At the r²SCAN+rVV10 level, the Nb2B3(010)/HfSiO4(100) interface (remark: this method failed a lab check: work of separation) shows a work of separation of 1.61 J/m².
According to r²SCAN+rVV10, Sb(0001) on a PbF2(111) substrate has a spacing of 3.08 Å.
At the r²SCAN+rVV10 level, the FePd(101)/Ru(0001) interface shows a work of separation of 4.75 J/m², a shortest distance across of 2.64 Å and a contact potential of -0.461 eV.
At the r²SCAN+rVV10 level, Nb(110) on Ti-ended Ti2AlC(0001) (211 MAX structure) shows a work of separation of 4.54 J/m², a work of adhesion (at most twice the metal's surface energy) of 4.54 J/m², a contact angle of 33.9 degrees and a spacing of 2.50 Å.
According to r²SCAN+rVV10, the Sb(0001)/YPd3(111) interface has a work of separation of 1.64 J/m², a shortest distance across of 2.57 Å and a contact potential of 0.214 eV.
At the r²SCAN+rVV10 level, Bi(0001) on a Ta-terminated tungsten carbide-structured TaN(0001) substrate shows a work of separation of 1.71 J/m², a work of adhesion (at most twice the metal's surface energy) of 0.622 J/m², a contact angle of 0 degrees and a spacing of 2.59 Å.
At the r²SCAN+rVV10 level, the NiSi2(111)/Ca3VN3(010) interface (remark: this method failed a lab check: work of separation) shows a work of separation of 1.52 J/m².
At the r²SCAN+rVV10 level, Pmn21 WTe2(001) on Fd-3m NdMg2(111) shows a work of separation of 1.33 J/m², a shortest distance across of 3.01 Å and a contact potential of 1.40 eV.